Computed values

Q: What does DFT-HSE06 give for GaAlCu2I8 in C2, No. 5?
A: The D_calc is 4.250 g/cm^3, the average nearest-neighbor distance is 2.577 Å, the lattice parameter a is 9.243 Å, the unit-cell parameter b is 11.33 Å, the length of lattice vector c is 9.246 Å and the interaxial angle β in the conventional cell is 90.00 °.